DFT results

* 413 MAX phase Ti₄AlN₃, biaxial ε∥ = +1%, (101̄0) plane: optPBE-vdW elastic strain energy 2.773 meV per atom, mean in-plane normal stress in the tension-positive convention 4.008 GPa
* KSnSb (P6₃mc): LDA (remark: doubtful: the gap is so narrow that the bands may be inverted) electron effective mass m* 0.24 m0
* HgMg₃S₄ (R3m): PET-OMat-S (machine-learned potential) (remark: without LO-TO splitting) highest-frequency Γ mode without LO–TO splitting 378 cm-1
* Ga₃PAs₂ (C2/c): BEEF-vdW density of electronic states g(E) within roughly 0.4 eV on either side of the Fermi level 0.468 states/eV per atom, total energy with respect to the C2/m configuration with 56% unlike-atom pairs -3.863 meV per atom
* Sr2Ir (Fm-3m): r2SCAN unit-cell edge length a 7.225 angstrom, mass per unit volume 6.472 g/cc, average nearest-neighbor distance 3.128 angstrom, minimum distance from Ir to any other atom 3.128 angstrom
* CoPt5 (P4/mmm): LDA density of electronic states g(E) within roughly 0.2 eV on either side of the Fermi level 1.487 states/eV per atom, near-EF spin polarization -6.15 %, largest local magnetic moment (spin contribution) 1.851 μ_B, local orbital moment on the most magnetic species 0.060 μ_B
* BaB6 (Pm-3m): revPBE0 computed direct band gap 1.167 eV
* MoRh₄ (I4/mmm): r²SCAN+SOC (remark: doubtful: it includes the strain energy of another functional's geometry) ΔHf -0.1 eV/atom